Simulation summary

| compound | system | method | remark | result |
|---|---|---|---|---|
| amorphous indium gallium zinc oxide with an atomic ratio of In:Ga:Zn = 1:1:2 | Ga atom (bonded to 4 O; 2.95 Å from the defect) at an O vacancy holding two H (charge 0; as two H on metals; the missing O was bonded to 1 In, 1 Ga and 2 Zn; nearest metals In at 1.9 Å, Zn at 2.4 Å, Zn at 2.4 Å, Ga at 2.7 Å and Zn at 3.4 Å) | DFT-r2SCAN | such values missed their lab check; a learned potential made the glass; includes a lasting rearrangement of the glass; the sign means little, as η is near 1 | ⁷¹Ga quadrupolar coupling constant C_Q 12.1 MHz; quadrupolar asymmetry parameter η_Q 0.92 |
| CHNH2* → CNH2* + H* on W(110) | - | harmonic transition-state theory on RPBE//rev-vdW-DF2 | - | 200 °C forward rate constant, log10(k/s⁻¹) 10.7; 300 °C forward rate constant, log10(k/s⁻¹) 11.1; 400 °C forward rate constant, log10(k/s⁻¹) 11.4; log10 of the site-normalized backward rate constant in s⁻¹ at unit coverages, 300 °C 5.2 |